Computed values

DFT-r2SCAN predicts that interstitial Au at the perfect screw dislocation in Si in Fd3̄m, #227 (Burgers vector 1/2⟨110⟩, line along ⟨110⟩, core structure: glide set, reconstructed with a double period, one defect per 15.4 Å of line) (remark: this method missed its lab check) has a segregation energy to the dislocation for charge state +1, sign chosen so that positive means attraction of 2.15 eV, a segregation energy to the dislocation for charge state 0, sign chosen so that positive means attraction of 2.41 eV and a segregation energy to the dislocation for charge state -1, sign chosen so that positive means attraction of 2.58 eV. DFT-PBEsol predicts that polar orthorhombic ZrO₂ (space group Pca2_1) with 6.25% of the cations replaced by La and 6.25% by Ta ((001) film, 0% biaxial strain, Zr₂₈La₂Ta₂O₆₄ SQS cell, homogeneous polarization switching via Pbcm with O crossing the cation planes) (remark: the same calculation in r2SCAN+rVV10 missed its lab check; real films switch at far lower fields) has an intrinsic E_c from the steepest slope of the path (forward) of 14.4 MV/cm and an E_c (intrinsic, max. path slope, backward) of 14.3 MV/cm. PBE0-D3(BJ)//ωB97X-D3(BJ) gives the gas-phase dissociation PdCl2(tmeda) → PdCl2 + tmeda (tmeda: tetramethylethylenediamine) (remark: not checked against measurements) a bond dissociation energy (BDE) at 0 K of 3.05 eV. DFT-r2SCAN predicts that Co in P6₃/mmc, #194 (under uniaxial tension along [0001], all other stress components relaxed) (remark: past the first instability in PBEsol) has a tensile stress (true) at 22.5% extension of 35.4 GPa, a tensile stress (true) at 25% extension of 36.7 GPa, a tensile stress (true) at 27.5% extension of 37.6 GPa, a tensile stress (true) at 30% extension of 38.1 GPa, a tensile stress (true) at 32.5% extension of 38.1 GPa and a tensile stress (true) at 35% extension of 37.7 GPa. r²SCAN+rVV10//rev-vdW-DF2 gives *AlH(CH₃)F → *AlH(CH₃) + *F on the Al/Ru-terminated RuAl(110) facet (remark: this method puts whole depositions too far uphill; the slab's lower magnetic state isn't used) a reaction energy with each species adsorbed separately of 0.51 eV. r²SCAN molecular dynamics predicts that the recoil ejection of O from the surface of (001) surface of monoclinic ZrO₂, bare and reconstructed (10.22 eV O recoil perpendicular to and away from the surface, outermost site, 2 O–Zr surface bonds, cell area 1.07 nm², 0 K, one run) has a largest force drawing O back toward the surface of 6.17 eV/Å, an outward normal displacement of O at peak force of 0.89 Å, a trajectory angle to the surface normal upon detachment of the oxygen of 22 degrees, a tangential kinetic energy of the oxygen atom as it breaks free of the surface of 0.09 eV, a total kinetic energy of the slab atoms at the moment the O comes clear of 0.26 eV and a largest slab-atom displacement at the moment the ejected O comes clear of 0.25 Å. binary-encounter-Bethe (BEB) theory on G0W0 levels//ωB97X-D3(BJ) gives gaseous Co(SiCl3)(CO)3 (name: tricarbonyl(trichlorosilyl)cobalt) (remark: not checked against measurements) a total ionisation cross section σ_ion for 70 eV electrons of 24.6 Å², a total ionisation cross section σ_ion for 100 eV electrons of 24.7 Å², a total ionisation cross section σ_ion for 200 eV electrons of 20.7 Å², a total ionisation cross section σ_ion for 500 eV electrons of 12.8 Å² and a total ionisation cross section σ_ion for 1000 eV electrons of 7.95 Å². rev-vdW-DF2 predicts that the decomposition of surface-bound HCOOH to surface-bound HCOO and H on Ru(101̄5) with 8.9 coadsorbed O atoms per nm² (A = 1.35 nm²) (remark: this method missed its lab check on clean surfaces' barriers; the layer rearranges into a higher form than its reference, and a lower one may exist; the search may have missed a lower arrangement of the layer; any barrier to entering the layer is left out) has an E_TS − E(gas-phase reactant) of -0.05 eV. rev-vdW-DF2 predicts that Ir(cyclo[C(CHCH₃)CHCHCHCH])(cod)* → Ir(cod)* + cyclo[C(CHCH₃)CHCHCHCH]* on Ir(211) (cod: 1,5-cyclooctadiene) has an imaginary frequency of the transition state (magnitude, rigid slab) of 59 cm^-1, a net Bader charge of the adsorbate at the transition state of -0.35 e and a ΔZPE‡ (forward) of -0.01 eV. DFT-r2SCAN predicts that a H interstitial in θ-Al₂O₃ (net magnetization 0 μB (q = +1), 1 μB (q = 0)) (remark: one charge is never the lowest (negative U); this method missed its lab check) has a (+/0) level relative to the valence band maximum of 4.41 eV and a (+/0) level's depth below the conduction band minimum of 1.16 eV. r²SCAN on r²SCAN+rVV10 geometries predicts that a Ta atom (in C6H19N3OTa; bonded to 3 N and O, and to 2 O of the surface) of the adsorbed product of the step O-Ta(NMe2)4* + H2O → O-Ta(NMe2)3(OH)* + HNMe2 (earlier: Ta(NMe2)5 binds at O-H and loses NMe2 as HNMe2) on hydroxyl-covered hexagonal La₂O₃(0001) bearing 10.0 OH groups per square nanometer (adsorbed at a surface density of 0.83 × 10¹⁴ per cm²) (remark: one of several forms of this termination; the surface is metastable, as it has a lower form; the product may have lower forms) has a Ta Bader charge (ground state) of 2.77 e. r²SCAN-D4/SMD//B3LYP-D4 gives Si–O bond cleavage in Si(OSiH₃)₃-OH (a cluster model of SiO₂) by aqueous F⁻ in the presence of NH₄⁺ (3 extra explicit H2O, [preassociated etchant] = 1 M, associative mechanism) (remark: this method missed its lab check) a relative Gibbs energy of the pre-reactive complex (25 °C, separated reactants as zero) of 11.0 kJ mol⁻¹, a free energy of the adduct intermediate relative to the isolated reactants at 25 °C of 24.5 kJ mol⁻¹, a ΔG(TS2, Si–O cleavage + H transfer) vs. separated reactants at 25 °C of 59.2 kJ mol⁻¹ and a relative Gibbs energy of the post-reaction complex (25 °C, separated reactants as zero) of 44.4 kJ mol⁻¹.